When the Bi$_\text{Sb}$ defect (site 1 of 2) in Al$_5$As$_3$Sb$_2$ in Cm (substituted fraction x = 1/6) is calculated with PET-MAD-S 1.6 (machine-learned potential), the ΔE$_{sub}$ is 0.63 eV.